First-principles data

PBEsol run on CuAlTi2O6 (R3), -2.25% biaxial strain in the (0001) plane (remark: doubtful) finished: electron effective mass = 2.78 m_0
MS2 run on Ga₃AlAs₄ (Pmm2), -1% (100) biaxial strain (remark: doubtful) finished: electron effective mass = 0.16 m_0
r2SCAN run on Ba₃Ti₂SnO₉ (Cmmm) finished: electron effective mass = 2.33 m_0
PBEsol run on KInP2S7 (C2), -0.75% biaxial strain in the (001) plane finished: electron effective mass = 1.22 m_0
PBE run on cadmium sulfide (P6₃mc), -0.5% (10-10) biaxial strain finished: electron effective mass = 0.12 m_0; vs experimental value: unstrained CdS (wurtzite, P63mc): electron mass = 0.204 m_e (300 K)
r2SCAN+rVV10 run on CsSnBrI₂ perovskite (P4/mmm) finished: electron effective mass = 0.09 m_0
PBEsol run on BiScSTe₂, two-dimensional structure, +3% equibiaxial in-plane strain finished: electron effective mass = 0.14 m_0
LDA run on ZrSi₂N₄ (Pm), uniaxially strained by -3.6% along [010], zero transverse strain (remark: doubtful: the k-points may have missed a band edge, or a crossing of bands) finished: electron effective mass = 1.04 m_0
PBE run on wurtzite gallium nitride, (0001) plane strained biaxially by +3%, remaining dimensions unchanged finished: electron effective mass = 0.13 m_0; vs experimental value: unstrained GaN (wurtzite, P63mc): electron mass = 0.2 m_e (300 K)
LDA run on α-cristobalite germanium dioxide finished: electron effective mass = 0.42 m_0
PBE run on MgCdZn₃O₅ (R3m) finished: electron effective mass = 0.15 m_0
PBE run on HfZrSi₂O₈ (I-4m2) (remark: doubtful) finished: electron effective mass = 2.09 m_0
PBE run on beta-TaNO (P2₁/c) finished: electron effective mass = 0.84 m_0
PW91 run on BaNi₂As₂O₈ (R-3) (remark: doubtful) finished: electron effective mass = 4.14 m_0
LDA run on MgGeO₂ (Cmc2₁), uniaxial strain ε = +0.75% along [010] finished: electron effective mass = 0.40 m_0
PBEsol run on SnGeSi₂O₈ (P1), -2.4% (001) biaxial strain finished: electron effective mass = 0.60 m_0
PBE run on sodium lutetium sulfide (R-3m) finished: electron effective mass = 0.53 m_0
PBE+D3(BJ) run on SnSiO₄ (C2) finished: electron effective mass = 0.61 m_0
r2SCAN run on Pb₂Sn₈Se₅Te₅ (Cm) (remark: doubtful: the gap is so narrow that the bands may be inverted) finished: electron effective mass = 0.30 m_0
LDA run on SnSi₅Ge₆ (Pm), uniaxially strained by +1.6% along [100], zero transverse strain (remark: doubtful: the gap is so narrow that the bands may be inverted) finished: electron effective mass = 0.14 m_0
WC run on YScGa2N4 (R-3m) finished: electron effective mass = 0.44 m_0
LDA (VWN) run on orthorhombic dicalcium silicide, uniaxial strain ε = -2% along [010] (remark: doubtful: the gap is so narrow that the bands may be inverted) finished: electron effective mass = 0.17 m_0
PBEsol run on Sn₂GeSiO₈ (C2), (100) plane strained biaxially by +1.5%, remaining dimensions unchanged finished: electron effective mass = 0.48 m_0
r2SCAN run on Sn₂AsPCl₂, two-dimensional structure finished: electron effective mass = 0.13 m_0